Calculated properties

Re replacing Al in alpha-Al2O3 (#167) (charge -1, spin 1/2, about C1 symmetry, nucleus: Al with 6 O at 1.81 to 1.99 Å, 3.51 Å from the atom with the most spin) was studied in HSE06 (remark: the isotropic part lacks core polarization), where its principal ²⁷Al hyperfine value (smallest in size) equals 5.86 MHz, its principal ²⁷Al hyperfine value (middle in size) equals 5.97 MHz and its principal ²⁷Al hyperfine value (largest in size) equals 8.31 MHz.